Calculated properties

AlN(0001) with a 3:4 ratio of adsorbed F to top-layer Al, surface Al atom (bonded to 3 N; 2.0 Å below the adsorbate-free surface's top heavy atom) beside intact adsorbed SiH2Cl2, surface concentration Γ = 1.00 nm⁻²
functional: r2SCAN ΔSCF on r2SCAN+rVV10 geometries
remark: its lab check passed, but had no case like this; the slab has an unscreened polarization field; the slab's own field lowers the top's lines by roughly 0.55 eV against the substrate's; its calibration, in a metal, may not carry over; at best metastable, as a reacted form is lower; a bond of the surface opens
Al 2p3/2 BE (vs. E$_{vac}$ of the adsorbate-free surface, one-point calibration to experiment): 80.73 eV

clean α-Al$_{2}$O$_{3}$(1$\bar{1}$02), surface Al atom (bonded to 5 O, and to F of the adsorbate; level with the adsorbate-free surface's top heavy atom) beside reacted HF (split into F (on Al) and H (on O)), surface concentration Γ = 0.82 nm⁻²
functional: HSE06 ΔSCF on r2SCAN+rVV10 geometries
remark: its lab check passed, but had no case like this; its calibration, in a metal, may not carry over; other products may be lower
Al 2p3/2 BE (vs. E$_{vac}$ of the adsorbate-free surface, one-point calibration to experiment): 79.13 eV

bare Al(111), surface Al atom (bonded to 6 Al, and to F of the adsorbate; 0.3 Å above the adsorbate-free surface's top heavy atom; one of 2 alike) beside the adsorbed product of the step WF6 → WF5* + F*, coverage 0.91 per nm²
functional: r2SCAN ΔSCF on r2SCAN+rVV10 geometries
remark: its lab check passed, but had no case like this; the product may have lower forms
Al 2p3/2 binding energy (referenced to the Fermi level, calibrated to one measured line): 73.30 eV
Al 2p3/2 BE shift from the substrate signal: 0.65 eV
Al 2p3/2 XPS shift due to initial-state effects, measured from the substrate's own peak: 0.54 eV
final-state (screening) contribution to the Al 2p3/2 binding energy shift from the substrate line: 0.11 eV